Computed values

GGA-PBEsol gives a neutral Ba vacancy (14-fold site) in Ba4Ni (Fdd2) (30-atom cell, Ni-rich) a formation energy of 1.83 eV.

HSE06 hybrid DFT gives a neutral vacancy on the In sublattice in Zr8In2C3N3 (P-3m1) (vs. pure elements, 48 atoms/cell) (remark: doubtful: it includes the strain energy of another functional's geometry) a formation energy of 3.20 eV.

r2SCAN meta-GGA predicts that a neutral vacancy on the Al sublattice (next to 8 Al and 4 Ta) in Ta-Cu-Al compound Ta2CuAl5 (P4/mmm) (vs. pure elements, 32 atoms/cell) has a formation energy of 3.14 eV.

r2SCAN+D3(BJ)-ATM gives a neutral Zr-on-Ti antisite (site 1 of 2) in Ti4Zr2C5 (R-3m) (33-atom cell, from the pure elements) a formation energy of 0.47 eV.

PET-OMat-S (machine-learned potential) predicts that a neutral vacancy on the Zr sublattice in Tl2ZrSe3 (thallium zirconium selenide) (P2_1/m) (vs. pure elements, 24 atoms/cell) has a formation energy of 6.21 eV.

SevenNet-l3i5 (machine-learned potential) predicts that a neutral Si-on-Co antisite (5-fold site) in Zr2Co3Si5 (C2/c) (40-atom cell, from the pure elements) has a formation energy of 2.12 eV.

DFT-LDA predicts that a neutral As vacancy in La6Sb3As2Te (C2/m) (36-atom cell, from the pure elements) (remark: doubtful: it includes the strain energy of another functional's geometry) has a formation energy of 3.76 eV.

r2SCAN+rVV10 gives a neutral Zr-on-Ni antisite defect (7-fold site) in ZrNi3Ge2 (zirconium nickel germanide) (P6_3/mmc) (vs. pure elements, 36 atoms/cell) a formation energy of 1.43 eV.

GGA-PBEsol gives a neutral Si vacancy (site 10 of 12) in GeSi3 (Pm) (32-atom cell, Ge-rich) a formation energy of 2.59 eV.

HSE06 hybrid DFT predicts that a neutral V-on-Mn antisite in V6MnRu (Amm2) (32-atom cell, from the pure elements) (remark: doubtful: it includes the strain energy of another functional's geometry) has a formation energy of -1.25 eV.

PET-OMat-S (machine-learned potential) predicts that a neutral vacancy on the Sr sublattice in Sr-Zn-Bi compound SrZnBi2 (I4/mmm) (vs. pure elements, 32 atoms/cell) (remark: doubtful: it relaxed to a cell whose proportions differ from the given one's by over 8%) has a formation energy of 2.44 eV.

HSE06+D3(BJ) predicts that a neutral H interstitial in Ta2NbWS8 (P-6m2) (36-atom cell, from the pure elements) (remark: doubtful: it includes the strain energy of another functional's geometry) has a formation energy of -0.76 eV.

GGA-PBEsol gives a neutral Pt-on-Mg antisite in Mg3Y3IrPt2 (P31m) (27-atom cell, from the pure elements) a formation energy of -0.49 eV.

optB86b-vdW predicts that a neutral vacancy on the Ge sublattice (site 1 of 2) in Ge2HfTiO6 (R3m) (vs. pure elements, 40 atoms/cell) (remark: doubtful: it includes the strain energy of another functional's geometry) has a formation energy of 2.99 eV.

PET-OMat-S (machine-learned potential) gives a neutral Au-on-Si antisite defect in YAu2Al4Si (yttrium gold aluminum silicide) (P4/nmm) (vs. pure elements, 32 atoms/cell) a formation energy of -0.46 eV.

TM predicts that a neutral vacancy on the Nb sublattice in NbVP (niobium vanadium phosphide) (P31m) (vs. pure elements, 27 atoms/cell) (remark: doubtful: it includes the strain energy of another functional's geometry) has a formation energy of 3.41 eV.

OFR2 gives a neutral W-on-Ge antisite defect in W3MoGe2Si6 (C2/m) (vs. pure elements, 36 atoms/cell) (remark: doubtful: it includes the strain energy of another functional's geometry) a formation energy of 2.68 eV.

vdW-DF-cx gives a neutral Ca-on-Sc antisite defect in Ca-Sc-Pt-Al compound CaScPt2Al (I-4m2) (vs. pure elements, 45 atoms/cell) (remark: doubtful: it includes the strain energy of another functional's geometry) a formation energy of 1.17 eV.

DFT-LDA gives a neutral vacancy on the Ag sublattice (site 2 of 9) in Ag-Cu-Sn compound Ag9Cu3Sn4 (Pm) (vs. pure elements, 32 atoms/cell) (remark: doubtful: it includes the strain energy of another functional's geometry) a formation energy of 0.66 eV.

r2SCAN+SOC predicts that a neutral Nb-on-Sb antisite in Nb5GaSb2 (C2/c) (32-atom cell, from the pure elements) (remark: doubtful: it includes the strain energy of another functional's geometry) has a formation energy of 1.51 eV.

GGA-PBEsol gives a neutral Ga-on-Pd antisite defect in Y-Pt-Pd-Ga compound Y2Pt3PdGa2 (P3m1) (vs. pure elements, 32 atoms/cell) a formation energy of 0.47 eV.

HSE06 hybrid DFT gives a neutral vacancy on the O sublattice in Sr2OPo (P4/nmm) (vs. pure elements, 32 atoms/cell) (remark: doubtful: it includes the strain energy of another functional's geometry) a formation energy of 6.20 eV.

PET-MAD-S 1.6 (machine-learned potential) predicts that neutral F at an interstitial site in Al8PAs3Sb4 (C2) (vs. pure elements, 32 atoms/cell) has a formation energy of -3.26 eV.

r2SCAN+SOC predicts that a neutral Rh-on-Hf antisite defect (next to 9 Hf and 4 Rh) in Hf-Rh-Cu compound Hf4RhCu (P4/mmm) (vs. pure elements, 24 atoms/cell) (remark: doubtful: it includes the strain energy of another functional's geometry) has a formation energy of 0.24 eV.